First-principles data

Calculations on Re3Ni3B2P (P-62m) with r2SCAN meta-GGA yield an enthalpy of formation of -0.3 eV/atom.
Calculations on YNiSn (P-62m) with r2SCAN meta-GGA yield an enthalpy of formation of -0.7 eV/atom.
With r2SCAN meta-GGA, we obtain for ZnCoS2 (I-42d) an enthalpy of formation of -0.7 eV/atom.
With r2SCAN meta-GGA, we obtain for SrCaZn2Si2 (P-3m1) (NM calculation) an enthalpy of formation of -0.5 eV/atom.
Calculations on NaNi2SbO6 (R3) with r2SCAN+U yield an enthalpy of formation of -1.3 eV/atom.
With r2SCAN+rVV10, we obtain for NaWO3 (Pm-3m) an enthalpy of formation of -2.3 eV/atom.
Calculations on CsTaS3 (Cmc21) (no spin) with r2SCAN meta-GGA yield an enthalpy of formation of -1.4 eV/atom.
Calculations on Al2(BO3)F3 (P321) with r2SCAN meta-GGA yield an enthalpy of formation of -3.4 eV/atom.
Calculations on Li6Cd3As4 (R3m) with r2SCAN meta-GGA yield an enthalpy of formation of -0.7 eV/atom.
Calculations on Ni4FeO5 (C2/m) with r2SCAN+U yield an enthalpy of formation of -1.3 eV/atom.
With DFT (PBE), we obtain for Cu3VWO7 (R3m) an enthalpy of formation of -1.5 eV/atom.
With r2SCAN+rVV10, we obtain for Ba2Ni3Sb4 (Ibam) an enthalpy of formation of -0.6 eV/atom.
With r2SCAN+D4, we obtain for PSI2Cl (Pnma) an enthalpy of formation of -0.3 eV/atom.
Calculations on Mn2Be3Ga (R-3m) with DFT-LDA yield an enthalpy of formation of -0.1 eV/atom.
With r2SCAN meta-GGA, we obtain for Ce2Rh3Ga (R-3m) an enthalpy of formation of -0.9 eV/atom.
Calculations on Li3CuO2 (Ibam) with r2SCANh yield an enthalpy of formation of -1.6 eV/atom.
Calculations on Na2AgH3 (Cmc21) with r2SCAN meta-GGA yield an enthalpy of formation of -0.2 eV/atom.
Calculations on Pb4BiO4(PO4) (P-1) with HSE06+D3 yield an enthalpy of formation of -1.5 eV/atom.
With DFT (PBEsol), we obtain for Pt3O4 (Pm-3n) an enthalpy of formation of -0.5 eV/atom. Experimentally, Pt3O4 (phase not stated) has a formation enthalpy of -39 kcal/mol (298 K).
Calculations on Li2MgGeO4 (Pmn21) with r2SCAN meta-GGA yield an enthalpy of formation of -2.4 eV/atom.
Calculations on Tl4WO5 (F-43m) with r2SCAN meta-GGA yield an enthalpy of formation of -1.3 eV/atom.
With r2SCANh, we obtain for BiTh2ON (I-4m2) an enthalpy of formation of -2.4 eV/atom.
Calculations on M-type GdTaO4 with r2SCAN meta-GGA yield an enthalpy of formation of -3.5 eV/atom.
With r2SCAN meta-GGA, we obtain for Hf2NbB4N (P63/mmc) an enthalpy of formation of -1.2 eV/atom.
Calculations on Cs2PtIrO4 (Amm2) with r2SCAN meta-GGA yield an enthalpy of formation of -1.1 eV/atom.
Calculations on TiCo3B2 (P6/mmm) with DFT (PBE) yield an enthalpy of formation of -0.5 eV/atom.
With r2SCAN meta-GGA, we obtain for HoGa3 (R-3m) an enthalpy of formation of -0.6 eV/atom.
With r2SCAN+U, we obtain for FeVMoO7 (R3) an enthalpy of formation of -2.0 eV/atom.
Calculations on TlLaO3 (P21/m) with HSE06 hybrid DFT yield an enthalpy of formation of -2.0 eV/atom.
With r2SCAN+rVV10, we obtain for CrSbO3 (R3c) an enthalpy of formation of -1.8 eV/atom.
With HSE06 hybrid DFT, we obtain for LiBe(SO4)F (P-1) an enthalpy of formation of -2.2 eV/atom.
With r2SCAN meta-GGA, we obtain for V4C2N (Pnma) an enthalpy of formation of -0.8 eV/atom.